Calculations on the reaction Ta((CH3)3CN)(N(CH3)2)2(NH3)* → Ta((CH3)3CN)(HN(CH3)2)(N(CH3)2)(NH2)* on N-terminated ε-TaN(10-11) with harmonic transition-state theory on RPBE//rev-vdW-DF2 yield a log10 of the forward rate coefficient in s⁻¹ at 200 °C of 4.4, a log10 of the forward rate coefficient in s⁻¹ at 300 °C of 5.9, a log10 of the forward rate coefficient in s⁻¹ at 400 °C of 7.0 and a log10 of the reverse rate constant in s⁻¹ at 300 °C of 5.7.
Calculations on the gas-phase dissociative ionization e⁻ + BiPh → Bi + Ph⁺ + 2 e⁻ with CCSD(T)//ωB97X-D3(BJ) (remark: not checked against measurements) yield a reaction threshold energy from thermochemistry at 0 K of 10.41 eV.